Calculated properties

We ran HSE on orthorhombic Al4BPAs4 (Imm2) and found that its calculated Eg is 1.4 eV.
When tetragonal Ge5S2Se3 (I4/mmm) is calculated with DFT-LDA, the calculated Eg is 0.0 eV.
We ran GGA-PBEsol on trigonal BaSn2Te3 (P-3m1) and found that its calculated Eg is 0.5 eV.
When hexagonal VAg3 (P6_3/mmc) is calculated with DFT-LDA, the calculated Eg is 0.0 eV.
We ran PBEsol+D3 on tetragonal Al4GaN5 (I-4) and found that its calculated Eg is 3.2 eV.
We ran HSE03 on Pd8AgAu (P2/m) and found that its calculated Eg is 0.0 eV.
We ran r²SCAN on PbNb6S16 (Amm2) (at 1 GPa) and found that its calculated Eg is 0.0 eV.
We ran GGA-PBEsol on orthorhombic CoPd2 (Cmcm) (parallel spin configuration) and found that its calculated Eg is 0.0 eV.
We ran HSE on AgCu6Ge (P-6m2) and found that its calculated Eg is 0.0 eV.
We ran HSE on cubic KBaTa2O6 (Fm-3m) and found that its calculated Eg is 0.0 eV.
When orthorhombic GeSi2O6 (C222) (-1.6% isotropic strain within the (001) plane) is calculated with r²SCAN, the calculated Eg is 5.3 eV.
We ran HSE on tetragonal CaInAlSe4 (I-4) and found that its calculated Eg is 3.3 eV.